## Ta$_{3}$AlC$_{2}$ MAX phase, (10$\bar{1}$1) surface plane, C-terminated, with AlC beneath
DFT-r2SCAN results
work function: 4.87 eV

## Hf$_{6}$NiSb$_{2}$ (P$\bar{6}$2m, #189), (11$\bar{2}$0) surface plane, terminated by 2 Hf, with NiSb$_{2}$ beneath
DFT-r2SCAN results
work function: 3.26 eV